Calculated properties

Pd3S4 (Fd-3m)
functional: DFT-r2SCAN
volume: 18.1 Å³/atom

MgZnSnO₄ (Imma)
functional: DFT-r2SCAN
volume: 11.5 Å³/atom

BaMg(SeO₃)₂ (P2₁/c)
functional: derived from HSE06, and from the study of self-trapping (r2SCAN+rVV10, with the carrier's self-interaction removed), with any spin-orbit correction
calculated band gap, with any spin-orbit shift, less the depth of the self-trapped hole's level: 3.63 eV

mullite-type Bi₂Ga₄O₉
functional: HSE06 with spin-orbit coupling where it matters, over all directions
mean electron effective mass: 0.73 m_e

Ca₇CuNi₁₂O₃₂ (Cm)
functional: r2SCAN+U
remark: the magnetic order is undecided
largest atomic moment: 0.58 μB
magnetisation: 0.02 T
lead of parallel spins over the best other order: 0.0 meV per magnetic atom

YInS3 (Pnma)
functional: DFT-r2SCAN
formation energy: -1.50 eV/atom

Cd₄SiSe₆ (Cc), (11-1) slab
functional: r2SCAN+rVV10
surface energy: 0.45 J/m2

Tl2Ti4O9 (C2/m)
functional: DFT-HSE06
calculated least direct gap: 4.06 eV

ordered CuAlTe₀.₅Se₁.₅ (C2), (001) slab
functional: HSE06, as a correction to r2SCAN+rVV10
ionisation energy by HSE06: 5.80 eV
electron affinity by HSE06: 3.69 eV

BaPtGa (P2₁3), point defect V_{Ba}⁰
functional: DFT-r2SCAN
change of the net moment by a vacancy: 0.00 μB

L21 Rh₂CuSn
functional: r2SCAN+rVV10
formation energy: -0.38 eV/atom

CaCdSe₂ (P-4m2)
functional: r2SCAN+rVV10
electrons' least distance to the next band, among the states near their edge: 1.40 eV
electron mass in the lightest direction: 0.21 mₑ
electron mass in the heaviest direction: 0.26 mₑ
distance from the electrons' edge to the other spin's: 0.00 eV
electrons' distance to the next band at their edge: 1.45 eV
holes' least distance to the next band, among the states near their edge: 0.00 eV

Sr₇Mn₄O₁₅ (P2₁/c), (100) slab
functional: r2SCAN+U
remark: with the H2O and NH3 split
adsorption energy of H2O on a metal or metalloid ion less that of NH3: -0.77 eV

Sc₁₇Mo₃ReO₃₆ (P1)
functional: DFT-r2SCAN
shear modulus: 80 GPa
Young's modulus: 211 GPa

Nd₂Ti₂O₅Se₂ (I4/mmm)
functional: r2SCAN+rVV10
bulk modulus: 113 GPa

Ba₂SrB₁₈ (P4/mmm), point defect Hᵢ
functional: DFT-r2SCAN
binding energy of one added H atom: -1.20 eV
volume that one added H atom takes up: 1.1 Å³
change of the cell's net moment with one H atom added: 0.00 μB

NaCaYCdF₈ (I-4m2)
functional: a search for hops corrected in HSE06 (with a learned potential, which alone relaxed some or all structures)
migration barrier for F by vacancies in all three directions, by HSE06: 0.285 eV

USnTe₄ (Imm2)
functional: r2SCAN+rVV10
barrier to sliding: 3.65 meV/Å²
barrier to sliding, at the harder gap if there are two: 3.65 meV/Å²

Be₁₅NiO₁₆ (P1), (1-11) slab
functional: DFT-r2SCAN
surface energy: 1.37 J/m2

Hf₃ZnO (Cmcm), (010) slab
functional: DFT-r2SCAN
surface energy: 1.59 J/m2

scheelite-type sodium periodate
functional: DFT-HSE06
calculated band gap: 4.10 eV

Sr₃Pd₂O₅ (Immm)
functional: DFT-r2SCAN
formation energy: -2.10 eV/atom

DyGa₂ (P6/mmm)
functional: DFT-r2SCAN
formation energy: -0.77 eV/atom

Ti2C (Fd-3m)
functional: the RPA on formation and cohesion (on r2SCAN's orbitals)
remark: from hcp Ti
formation energy by the RPA: -0.69 eV per atom